- Cd3Hg2S2Te3 in Cm, (010)-oriented surface, 8.8 Å slab: HSE03 calculated Eg 1.76 eV
- BaBiO3 in R3, Se incorporated on the Bi sublattice (Se_Bi) (site 2 of 2), substituted fraction x = 1/8: DFT (r2SCAN) highest spin magnetic moment among all atomic sites 0.134 μB
- CaCu6Sb4 in P3: MVS density of states N(E) averaged over approximately EF ± 0.4 eV 0.355 states/eV per atom
- W4Mo2C3 in Cm, neutral Mo antisite on the W site (Mo_W) (site 3 of 3), 27 atoms/cell: optB88-vdW density of states N(E) averaged over approximately EF ± 0.4 eV 0.594 states/eV per atom
- β-Cu3V2O8, Fe incorporated on the Cu sublattice (Fe_Cu) (site 2 of 2), substituted fraction x = 1/6: DFT (r2SCAN) (remark: not the ground state) calculated width of the largest electronic gap close to EF 0.567 eV, calculated HOMO-LUMO energy gap ΔEHL 0.000 eV; vs lab value: undoped Cu3V2O8 (phase not stated): band gap 2.0 eV (indirect)
- RbNaS in P4/nmm, (100)-oriented surface, 4.7 Å slab: DFT (r2SCAN) specific surface energy 0.32 J/m^2
- Ba2LaNbO6 in C2/m, Mn incorporated on the Nb sublattice (Mn_Nb), substituted fraction x = 1/4: hybrid DFT (HSE06) (remark: doubtful: it includes the strain energy of another functional's geometry) substitution energy E_sub 7.07 eV
- D024 TiPt3 in P63/mmc, Hf incorporated on the Ti sublattice (Hf_Ti) (site 2 of 2), substituted fraction x = 1/8: DFT-PBEsol density of states N(E) averaged over approximately EF ± 0.4 eV 0.501 states/eV per atom